A substitutional Ir impurity at the Ti site (Ir_Ti) in tetragonal strontium titanate in I4/mcm (total magnetic moment 1 μB for q = 0 and 0 μB for q = -1) was studied in DD-r²SCAN (remark: the carrier changes its orbital on the way; depends on the cell's size; may include a distortion of the host itself; such barriers missed their lab check, and real ones can be far lower), where its classical capture barrier from the configuration-coordinate curves (electron capture at charge 0) equals 0.24 eV, its Marcus capture barrier (electron capture at charge 0) equals 0.22 eV and its Marcus capture barrier (hole capture at charge -1) equals 0.53 eV.